formula  space group  system  theory  remark  result
BaCuSeF  P4/nmm  -  r²SCAN+rVV10  -  net magnetization 0.00 μB per atom
Nd2Tc2O7  Fd-3m  (211) surface  DFT (r2SCAN)  -  surface energy 1.73 J/m^2
Hf4ZrN5  I4/m  (001) surface  DFT (r2SCAN)  on (001), with the saddle 0.50 eV below the gas  r2SCAN H₂O(g) dissociative chemisorption barrier 0.00 eV
mu-Nb₇Ni₆  -  (101̄4) surface  DFT (r2SCAN)  -  surface energy 2.62 J/m^2